Simulation summary

With PBE, we obtain for As2 Co1 Na2 Ni1 [P-4m2] (-0.75% equibiaxial strain in (110)) an ε⊥ (normal to the (110) plane) of 0.395 %.

Calculations on O9 Pb3 Ru2 Sn1 [P4/mmm] (+1.5% equibiaxial strain in (110)) with PBEsol yield an ε⊥ (normal to the (110) plane) of -1.370 %.

Calculations on Ba2 Fe1 Hg1 S4 [P4/mmm] (-0.5% equibiaxial strain in (110)) with PBEsol yield an ε⊥ (normal to the (110) plane) of 0.253 %.

With r2SCAN, we obtain for Co2 Ir1 Ti1 [P4/mmm] (+0.5% equibiaxial strain in (110)) an ε⊥ (normal to the (110) plane) of -0.304 %.

Calculations on Cd2 S1 Se1 [P-4m2] (+1.5% equibiaxial strain in (110)) with PBE yield an ε⊥ (normal to the (110) plane) of -2.119 %.

Calculations on SnSi3 [P-4m2] (+1% biaxial strain in the (110) plane) with PBE yield an ε⊥ (normal to the (110) plane) of -0.801 %.

With LDA, we obtain for K1 Mg1 Sb1 [P4/nmm] (-1.5% equibiaxial strain in (110)) an ε⊥ (normal to the (110) plane) of 0.889 %.

With LDA, we obtain for Br2 Cl1 Cs1 Pb1 [P4/mmm] (+2% equibiaxial strain in (110)) an ε⊥ (normal to the (110) plane) of -2.088 %.

With PBEsol, we obtain for Ga2 In1 P3 [I-4m2] (+1.5% equibiaxial strain in (110)) an ε⊥ (normal to the (110) plane) of -1.489 %.